{"compound": "clean monoclinic HfO2(001) slab", "system": "surface Hf atom (bonded to 5 O, and to P of the adsorbate; 0.9 Å below the adsorbate-free surface's top heavy atom) beside intact adsorbed PH3, adsorbate coverage of 0.95 per nm²", "method": "r2SCAN+rVV10", "remark": "the surface is metastable, as it has a lower form", "minimum bond distance r_min(Hf–O) [angstrom]": 1.98, "maximum bond distance r_max(Hf–O) [angstrom]": 2.29, "surface–adsorbate Hf–P bond length [angstrom]": 2.83}